{"formula": "an O vacancy in amorphous InGaZnO4 of low density (4.75 g/cm³)", "case": "168-atom sample no. 1", "xc": "HSE06 + transition-state theory with r2SCAN prefactors", "remark": "a learned potential made the glass; not checked against measurements", "log10 defect diffusivity (cm²/s), 100 °C, E_F at conduction band minimum, trapping at q = 0": -30.0, "log10 defect diffusivity (cm²/s), 200 °C, E_F at conduction band minimum, trapping at q = 0": -23.9, "log10 defect diffusivity (cm²/s), 300 °C, E_F at conduction band minimum, trapping at q = 0": -19.9, "log10 defect diffusivity (cm²/s), 400 °C, E_F at conduction band minimum, trapping at q = 0": -17.1}
{"formula": "oxygen vacancy in amorphous indium–gallium–zinc oxide (In:Ga:Zn atomic ratio 2:1:1)", "case": "sample #5, 171 atoms", "xc": "HSE06 (relaxed in HSE06) + transition-state theory with r2SCAN prefactors", "remark": "a learned potential made the glass; not checked against measurements", "log10 defect diffusivity (cm²/s), 100 °C, E_F at conduction band minimum, trapping at q = 0": -23.5, "log10 defect diffusivity (cm²/s), 200 °C, E_F at conduction band minimum, trapping at q = 0": -18.8, "log10 defect diffusivity (cm²/s), 300 °C, E_F at conduction band minimum, trapping at q = 0": -15.7, "log10 defect diffusivity (cm²/s), 400 °C, E_F at conduction band minimum, trapping at q = 0": -13.4}
{"formula": "O-site vacancy in 1:2 In:Ga amorphous oxide (cation atomic ratio)", "case": "sample #5, 180 atoms", "xc": "HISS + transition-state theory with r2SCAN prefactors", "remark": "a learned potential made the glass; not checked against measurements; the highest saddle's energy is only estimated", "log10 defect diffusivity (cm²/s), 100 °C, E_F at conduction band minimum, trapping at q = 0": -22.9, "log10 defect diffusivity (cm²/s), 200 °C, E_F at conduction band minimum, trapping at q = 0": -18.5, "log10 defect diffusivity (cm²/s), 300 °C, E_F at conduction band minimum, trapping at q = 0": -15.5, "log10 defect diffusivity (cm²/s), 400 °C, E_F at conduction band minimum, trapping at q = 0": -13.5}
{"formula": "an O vacancy in amorphous In-Zn oxide (In:Zn = 1:1)", "case": "162-atom sample no. 4", "xc": "r2SCAN + transition-state theory", "remark": "a learned potential made the glass; not checked against measurements", "log10 of the defect diffusion coefficient in cm²/s for charge state +2 at 100 °C": -19.0, "log10 of the defect diffusion coefficient in cm²/s for charge state +2 at 200 °C": -15.2, "log10 of the defect diffusion coefficient in cm²/s for charge state +2 at 300 °C": -12.8, "log10 of the defect diffusion coefficient in cm²/s for charge state +2 at 400 °C": -11.2}
{"formula": "an O vacancy in amorphous In-Ga oxide (In:Ga = 3:1)", "case": "180-atom sample no. 3", "xc": "HSE06 + transition-state theory with r2SCAN prefactors", "remark": "a learned potential made the glass; not checked against measurements", "log10 of the defect diffusion coefficient in cm²/s for charge state +2 at 100 °C": -18.5, "log10 of the defect diffusion coefficient in cm²/s for charge state +2 at 200 °C": -14.9, "log10 of the defect diffusion coefficient in cm²/s for charge state +2 at 300 °C": -12.5, "log10 of the defect diffusion coefficient in cm²/s for charge state +2 at 400 °C": -10.8}
{"formula": "an O vacancy in amorphous In-Zn oxide (In:Zn = 1:2)", "case": "mean over samples", "xc": "HSE06 + transition-state theory with r2SCAN prefactors", "remark": "a learned potential made the glass; not checked against measurements", "log10 of the defect diffusion coefficient in cm²/s for charge state +2 at 100 °C": -17.5, "log10 of the defect diffusion coefficient in cm²/s for charge state +2 at 200 °C": -14.0, "log10 of the defect diffusion coefficient in cm²/s for charge state +2 at 300 °C": -11.8, "log10 of the defect diffusion coefficient in cm²/s for charge state +2 at 400 °C": -10.3}
{"formula": "O-site vacancy in 5:1 Ga:Zn amorphous oxide (cation atomic ratio)", "case": "averaged across samples", "xc": "HISS + transition-state theory with r2SCAN prefactors", "remark": "a learned potential made the glass; not checked against measurements", "log10 defect diffusivity (cm²/s), 100 °C, E_F at conduction band minimum, trapping at q = 0": -42.3, "log10 defect diffusivity (cm²/s), 200 °C, E_F at conduction band minimum, trapping at q = 0": -33.5, "log10 defect diffusivity (cm²/s), 300 °C, E_F at conduction band minimum, trapping at q = 0": -27.7, "log10 defect diffusivity (cm²/s), 400 °C, E_F at conduction band minimum, trapping at q = 0": -23.7}
{"formula": "interstitial H in non-crystalline Ga-Zn oxide of metal ratio Ga:Zn = 1:2", "case": "sample #2, 156 atoms", "xc": "r2SCAN + transition-state theory", "remark": "a learned potential made the glass; the activation energy is too high, to judge by measurements", "log10 of the defect diffusion coefficient in cm²/s for charge state +1 at 100 °C": -21.4, "log10 of the defect diffusion coefficient in cm²/s for charge state +1 at 200 °C": -17.4, "log10 of the defect diffusion coefficient in cm²/s for charge state +1 at 300 °C": -14.7, "log10 of the defect diffusion coefficient in cm²/s for charge state +1 at 400 °C": -12.9}
{"formula": "oxygen vacancy in amorphous indium–gallium–zinc oxide (In:Ga:Zn atomic ratio 3:1:1)", "case": "sample #3, 168 atoms", "xc": "HSE06 + transition-state theory with r2SCAN prefactors", "remark": "a learned potential made the glass; not checked against measurements; the highest saddle's energy is only estimated", "log10 defect diffusivity (cm²/s), 100 °C, E_F at conduction band minimum, trapping at q = 0": -19.7, "log10 defect diffusivity (cm²/s), 200 °C, E_F at conduction band minimum, trapping at q = 0": -15.7, "log10 defect diffusivity (cm²/s), 300 °C, E_F at conduction band minimum, trapping at q = 0": -13.1, "log10 defect diffusivity (cm²/s), 400 °C, E_F at conduction band minimum, trapping at q = 0": -11.4}
{"formula": "O-site vacancy in 1:1 Ga:Zn amorphous oxide (cation atomic ratio)", "case": "sample #8, 162 atoms", "xc": "r2SCAN + transition-state theory", "remark": "a learned potential made the glass; not checked against measurements", "log10 defect diffusivity (cm²/s), 100 °C, E_F at conduction band minimum, trapping at q = 0": -29.6, "log10 defect diffusivity (cm²/s), 200 °C, E_F at conduction band minimum, trapping at q = 0": -23.2, "log10 defect diffusivity (cm²/s), 300 °C, E_F at conduction band minimum, trapping at q = 0": -19.1, "log10 defect diffusivity (cm²/s), 400 °C, E_F at conduction band minimum, trapping at q = 0": -16.2}
{"formula": "oxygen vacancy in amorphous indium–gallium–zinc oxide (In:Ga:Zn atomic ratio 2:1:2)", "case": "averaged across samples", "xc": "HISS + transition-state theory with r2SCAN prefactors", "remark": "a learned potential made the glass; not checked against measurements", "log10 of the defect diffusion coefficient in cm²/s for charge state +2 at 100 °C": -22.8, "log10 of the defect diffusion coefficient in cm²/s for charge state +2 at 200 °C": -18.3, "log10 of the defect diffusion coefficient in cm²/s for charge state +2 at 300 °C": -15.3, "log10 of the defect diffusion coefficient in cm²/s for charge state +2 at 400 °C": -13.2}
{"formula": "an O vacancy in amorphous In2O3", "case": "180-atom sample no. 7", "xc": "r2SCAN + transition-state theory", "remark": "a learned potential made the glass; not checked against measurements; corrected for the glass's own relaxation", "log10 of the defect diffusion coefficient in cm²/s for charge state +2 at 100 °C": -20.6, "log10 of the defect diffusion coefficient in cm²/s for charge state +2 at 200 °C": -16.1, "log10 of the defect diffusion coefficient in cm²/s for charge state +2 at 300 °C": -13.2, "log10 of the defect diffusion coefficient in cm²/s for charge state +2 at 400 °C": -11.1}
{"formula": "interstitial H in non-crystalline In-W oxide of metal ratio In:W = 14:1", "case": "sample #1, 156 atoms", "xc": "DD-PBE0 + transition-state theory with r2SCAN prefactors", "remark": "a learned potential made the glass; the activation energy is too high, to judge by measurements", "log10 of the defect diffusion coefficient in cm²/s for charge state +1 at 100 °C": -19.1, "log10 of the defect diffusion coefficient in cm²/s for charge state +1 at 200 °C": -15.4, "log10 of the defect diffusion coefficient in cm²/s for charge state +1 at 300 °C": -13.1, "log10 of the defect diffusion coefficient in cm²/s for charge state +1 at 400 °C": -11.5}
{"formula": "interstitial H in non-crystalline In-Ga oxide of metal ratio In:Ga = 1:5", "case": "sample #2, 180 atoms", "xc": "r2SCAN + transition-state theory", "remark": "a learned potential made the glass; the activation energy is too high, to judge by measurements", "log10 defect diffusivity (cm²/s), 100 °C, E_F at conduction band minimum, trapping at q = -1": -19.5, "log10 defect diffusivity (cm²/s), 200 °C, E_F at conduction band minimum, trapping at q = -1": -15.9, "log10 defect diffusivity (cm²/s), 300 °C, E_F at conduction band minimum, trapping at q = -1": -13.5, "log10 defect diffusivity (cm²/s), 400 °C, E_F at conduction band minimum, trapping at q = -1": -11.9}
{"formula": "O-site vacancy in 2:1 In:Ga amorphous oxide (cation atomic ratio)", "case": "sample #4, 180 atoms", "xc": "HSE06 + transition-state theory with r2SCAN prefactors", "remark": "a learned potential made the glass; not checked against measurements", "log10 of the defect diffusion coefficient in cm²/s for charge state +2 at 100 °C": -21.1, "log10 of the defect diffusion coefficient in cm²/s for charge state +2 at 200 °C": -16.9, "log10 of the defect diffusion coefficient in cm²/s for charge state +2 at 300 °C": -14.1, "log10 of the defect diffusion coefficient in cm²/s for charge state +2 at 400 °C": -12.2}
{"formula": "interstitial H in non-crystalline Ga-Zn oxide of metal ratio Ga:Zn = 1:5", "case": "averaged across samples", "xc": "HSE06 (relaxed in HSE06) + transition-state theory with r2SCAN prefactors", "remark": "a learned potential made the glass; the activation energy is too high, to judge by measurements", "log10 of the defect diffusion coefficient in cm²/s for charge state +1 at 100 °C": -18.0, "log10 of the defect diffusion coefficient in cm²/s for charge state +1 at 200 °C": -14.4, "log10 of the defect diffusion coefficient in cm²/s for charge state +1 at 300 °C": -12.1, "log10 of the defect diffusion coefficient in cm²/s for charge state +1 at 400 °C": -10.5}
{"formula": "O-site vacancy in 2:1 Ga:Zn amorphous oxide (cation atomic ratio)", "case": "sample #6, 168 atoms", "xc": "HSE06 (relaxed in HSE06) + transition-state theory with r2SCAN prefactors", "remark": "a learned potential made the glass; not checked against measurements", "log10 defect diffusivity (cm²/s), 100 °C, E_F at conduction band minimum, trapping at q = 0": -34.3, "log10 defect diffusivity (cm²/s), 200 °C, E_F at conduction band minimum, trapping at q = 0": -27.0, "log10 defect diffusivity (cm²/s), 300 °C, E_F at conduction band minimum, trapping at q = 0": -22.2, "log10 defect diffusivity (cm²/s), 400 °C, E_F at conduction band minimum, trapping at q = 0": -18.8}
{"formula": "oxygen vacancy in amorphous indium–gallium–zinc oxide (In:Ga:Zn atomic ratio 10:1:1)", "case": "sample #5, 177 atoms", "xc": "HISS + transition-state theory with r2SCAN prefactors", "remark": "a learned potential made the glass; not checked against measurements", "log10 of the defect diffusion coefficient in cm²/s for charge state +2 at 100 °C": -19.8, "log10 of the defect diffusion coefficient in cm²/s for charge state +2 at 200 °C": -15.8, "log10 of the defect diffusion coefficient in cm²/s for charge state +2 at 300 °C": -13.3, "log10 of the defect diffusion coefficient in cm²/s for charge state +2 at 400 °C": -11.6}
{"formula": "O-site vacancy in 1:3 In:Zn amorphous oxide (cation atomic ratio)", "case": "sample #1, 153 atoms", "xc": "DD-PBE0 + transition-state theory with r2SCAN prefactors", "remark": "a learned potential made the glass; not checked against measurements", "log10 of the defect diffusion coefficient in cm²/s for charge state +2 at 100 °C": -13.2, "log10 of the defect diffusion coefficient in cm²/s for charge state +2 at 200 °C": -10.7, "log10 of the defect diffusion coefficient in cm²/s for charge state +2 at 300 °C": -9.2, "log10 of the defect diffusion coefficient in cm²/s for charge state +2 at 400 °C": -8.1}
{"formula": "amorphous Ga2O3 containing an H_i defect", "case": "sample #2, 180 atoms", "xc": "DD-PBE0 + transition-state theory with r2SCAN prefactors", "remark": "a learned potential made the glass; the activation energy is too high, to judge by measurements", "log10 defect diffusivity (cm²/s), 100 °C, E_F at conduction band minimum, trapping at q = -1": -37.0, "log10 defect diffusivity (cm²/s), 200 °C, E_F at conduction band minimum, trapping at q = -1": -29.4, "log10 defect diffusivity (cm²/s), 300 °C, E_F at conduction band minimum, trapping at q = -1": -24.4, "log10 defect diffusivity (cm²/s), 400 °C, E_F at conduction band minimum, trapping at q = -1": -20.9}
{"formula": "interstitial H in non-crystalline In-Zn oxide of metal ratio In:Zn = 2:1", "case": "sample #7, 168 atoms", "xc": "DD-PBE0 + transition-state theory with r2SCAN prefactors", "remark": "a learned potential made the glass; the activation energy is too high, to judge by measurements", "log10 of the defect diffusion coefficient in cm²/s for charge state +1 at 100 °C": -18.1, "log10 of the defect diffusion coefficient in cm²/s for charge state +1 at 200 °C": -14.7, "log10 of the defect diffusion coefficient in cm²/s for charge state +1 at 300 °C": -12.4, "log10 of the defect diffusion coefficient in cm²/s for charge state +1 at 400 °C": -10.8}
{"formula": "a-In-Ga-Zn-O (In:Ga:Zn = 1:2:1) containing an H_i defect", "case": "sample #7, 171 atoms", "xc": "HISS + transition-state theory with r2SCAN prefactors", "remark": "a learned potential made the glass; the activation energy is too high, to judge by measurements", "log10 of the defect diffusion coefficient in cm²/s for charge state +1 at 100 °C": -16.8, "log10 of the defect diffusion coefficient in cm²/s for charge state +1 at 200 °C": -13.5, "log10 of the defect diffusion coefficient in cm²/s for charge state +1 at 300 °C": -11.4, "log10 of the defect diffusion coefficient in cm²/s for charge state +1 at 400 °C": -10.0}
{"formula": "interstitial H in amorphous In-Ga-Zn oxide (In:Ga:Zn = 1:3:6)", "case": "154-atom sample no. 6", "xc": "HISS + transition-state theory with r2SCAN prefactors", "remark": "a learned potential made the glass; the activation energy is too high, to judge by measurements", "log10 of the defect diffusion coefficient in cm²/s for charge state +1 at 100 °C": -15.4, "log10 of the defect diffusion coefficient in cm²/s for charge state +1 at 200 °C": -12.3, "log10 of the defect diffusion coefficient in cm²/s for charge state +1 at 300 °C": -10.3, "log10 of the defect diffusion coefficient in cm²/s for charge state +1 at 400 °C": -8.9}
{"formula": "an O vacancy in amorphous In-Ga oxide (In:Ga = 1:1)", "case": "180-atom sample no. 1", "xc": "HISS + transition-state theory with r2SCAN prefactors", "remark": "a learned potential made the glass; not checked against measurements; the highest saddle's energy is only estimated", "log10 of the defect diffusion coefficient in cm²/s for charge state +2 at 100 °C": -25.8, "log10 of the defect diffusion coefficient in cm²/s for charge state +2 at 200 °C": -20.7, "log10 of the defect diffusion coefficient in cm²/s for charge state +2 at 300 °C": -17.4, "log10 of the defect diffusion coefficient in cm²/s for charge state +2 at 400 °C": -15.0}